Simulation summary

We ran hybrid DFT (HSE06) on the (001) face of SnCuPd (I4/mmm) (20.3 Å thick) and found that its computed energy gap is 0.0 eV.

When HgCu2SiS2Se2 (Fmm2) is calculated with r2SCAN+SOC (remark: doubtful: it includes the strain energy of another functional's geometry), the E_f is -0.4 eV/atom.

When the (110) face of Sn3Au3Ca (P2_1/m) (8.0 Å thick) is calculated with DFT (PBEsol), the work function Φ is 3.9 eV.

When the (11-20) surface of Ga3Al2P2Sb3 (R3m) (6.2 Å film) is calculated with DFT (PBEsol), the ionisation energy is 5.0 eV.

When Si_C in rocksalt titanium carbide (Fm-3m) (on 1 of 27 sublattice sites) is calculated with hybrid DFT (HSE06), the density of electronic states g(E) within roughly 0.4 eV on either side of the Fermi level is 0.106 states/eV per atom.

We ran WC on a (110) film of Hf2Au3Cu (about 7 Å thick, with Hg for the outermost Au) (remark: doubtful: the run may have ended in a false, metastable or unconverged electronic or spin state) and found that its magnetization M is 0.0 μB/atom.

We ran PET-OMat-S (machine-learned potential) on Al_In in In2Ni4Sr (I4/mcm) (on 1 of 8 sublattice sites) and found that its substitution energy is -0.7 eV.

When Ag3ScY2S6 (P31m) is calculated with rSCAN (remark: doubtful: it includes the strain energy of another functional's geometry), the energy relative to the composition-weighted average of YAgS2 and ScAgS2 in their P3m1 forms is 7.156 meV atom⁻¹.